Calculations on a pair made of N incorporated on the P sublattice and P on the In site in indium(III) phosphide (charge +1, spin 1/2, about C3v symmetry, nucleus: In with 4 P at 2.55 to 2.56 Å, 4.43 Å from the atom with the most spin, mean of 3 alike) with PBEsol on HSE06 geometries (remark: this charge is never the stable one; the isotropic part lacks core polarization) yield a Fermi contact hyperfine parameter a of ¹¹⁵In of -8.70 MHz and an anisotropic ¹¹⁵In hyperfine interaction constant b (A∥ = a + 2b) of -0.27 MHz. With r2SCAN on HSE06 geometries, we obtain for a pair made of N incorporated on the O sublattice and Sn incorporated on the In sublattice in bixbyite indium sesquioxide (charge +1, spin 1/2, on the In site with 6 O at a mean 2.18 Å, about C1 symmetry, nucleus: In with 5 O at 2.13 to 2.33 Å and 1 N at 2.22 Å, 2.22 Å from the atom with the most spin) (remark: the isotropic part lacks core polarization) a Fermi contact hyperfine parameter a of ¹¹⁵In of -141 MHz and an anisotropic ¹¹⁵In hyperfine interaction constant b (A∥ = a + 2b) of -3.61 MHz.